DFT results

HfNbSn2S8, neutral S vacancy defect (site 5 of 8) in a sheet, simulation box of 36 atoms by DFT-HSE06 -> density of states within about 0.4 eV of the Fermi level 0.177 states/eV per atom
HfMoN2 in P312, Bi dopant on a Mo site (site 3 of 3), 1 of 9 replaced by DFT-PBEsol -> density of states within about 0.4 eV of the Fermi level 0.337 states/eV per atom
TiNb2TaC4 in P4/mmm, neutral C vacancy defect (next to 4 Nb and 2 Ta), simulation box of 32 atoms by DFT-HSE06 -> density of states within about 0.4 eV of the Fermi level 0.260 states/eV per atom
Rh3Co7 in Cm, Pt dopant on a Rh site (next to 10 Co and 2 Rh), 1 of 9 replaced by r2SCAN+rVV10 -> density of states within about 0.4 eV of the Fermi level 0.814 states/eV per atom, spin polarisation near the Fermi level -57.74 %, net spin moment of the cell 45.72 μB, largest spin moment on one atom 2.056 μB
D019 WCo3, Mn dopant on a W site, 1 of 6 replaced by DFT-PBEsol -> density of states within about 0.4 eV of the Fermi level 1.021 states/eV per atom, spin polarisation near the Fermi level 14.10 %, net spin moment of the cell 5.935 μB, largest spin moment on one atom 1.790 μB
Mo2Ir3Co3 in Pm, neutral Ir-on-Co antisite (site 1 of 3), 32-atom cell by r2SCAN+rVV10 -> density of states within about 0.4 eV of the Fermi level 0.584 states/eV per atom, spin polarisation near the Fermi level 9.10 %, net spin moment of the cell 13.13 μB, largest spin moment on one atom 1.480 μB
NbV2 in Fd-3m, neutral Nb on the vanadium site, simulation box of 24 atoms by r2SCAN+SOC -> density of states within about 0.4 eV of the Fermi level 1.158 states/eV per atom
Mo2Ru3Ni in P-6m2, W dopant on a Mo site, 25% W substitution by HISS -> density of states within about 0.4 eV of the Fermi level 0.601 states/eV per atom, spin polarisation near the Fermi level -3.12 %
TaNbMnB4 in Imm2, Ti dopant on a Ta site, 1 of 5 replaced by DFT-HSE06 -> density of states within about 0.4 eV of the Fermi level 0.177 states/eV per atom, spin polarisation near the Fermi level -0.72 %, net spin moment of the cell 13.75 μB, largest spin moment on one atom 3.153 μB
LaRh6Si3Sb in P-6m2, Ge dopant on a Si site, 1 of 9 replaced by DFT-r2SCAN -> density of states within about 0.4 eV of the Fermi level 0.396 states/eV per atom
Ag5Cu2 in I4/mmm, neutral Ag interstitial, simulation box of 35 atoms by DFT-PBEsol -> density of states within about 0.4 eV of the Fermi level 0.273 states/eV per atom
C15 TiCo2, Be dopant on a Co site, 1 of 16 replaced by DFT-r2SCAN -> density of states within about 0.4 eV of the Fermi level 1.276 states/eV per atom
Sn3WSe8 in P-3m1 by HLE17 -> density of states within about 0.4 eV of the Fermi level 0.482 states/eV per atom
RhZn2Ga in P4/mmm, Ag substituting for Rh, 1 in 8 by DFT-PBEsol -> density of states within about 0.4 eV of the Fermi level 0.339 states/eV per atom
HfZrN2 in Pmmn, W substituting for Hf, 1 in 8 by DFT-r2SCAN -> density of states within about 0.4 eV of the Fermi level 0.281 states/eV per atom
L12 FePd3, Pb dopant on a Fe site, 1 of 8 replaced by HISS -> density of states within about 0.4 eV of the Fermi level 0.360 states/eV per atom, spin polarisation near the Fermi level -35.40 %, largest spin moment on one atom 3.943 μB
Hf5Si3 in P-31m, Na substituting for Hf (8-fold site), 1 in 30 by DFT-r2SCAN -> density of states within about 0.4 eV of the Fermi level 0.471 states/eV per atom
LaYBiTe in R3m, Se dopant on a Te site, 1 of 7 replaced by rMS-RPBEl -> density of states within about 0.4 eV of the Fermi level 0.454 states/eV per atom
La2RuNi3 in R-3m, Zr substituting for La, 1 in 8 by DFT-r2SCAN -> density of states within about 0.4 eV of the Fermi level 0.765 states/eV per atom
Hf2TiSe6 in P-31m by rev-vdW-DF2 -> density of states within about 0.4 eV of the Fermi level 0.268 states/eV per atom
HfTiAsP in P6_3mc, Se dopant on a P site, 1 of 8 replaced by r2SCAN-L -> density of states within about 0.4 eV of the Fermi level 0.388 states/eV per atom
TaMoN in P4/nmm, Ag dopant on a Mo site, 25% Ag substitution by rev-vdW-DF2 -> density of states within about 0.4 eV of the Fermi level 0.431 states/eV per atom
PdCu6Zn in P-6m2, Sn substituting for Zn, 1 in 6 by optB88-vdW -> density of states within about 0.4 eV of the Fermi level 0.307 states/eV per atom
BaSr2LaIn4 in I4/mmm by DFT-HSE06 -> density of states within about 0.4 eV of the Fermi level 0.494 states/eV per atom, energy of mixing from Sr3LaIn4 and Ba3LaIn4 in the P4/mmm structure 2.472 meV/atom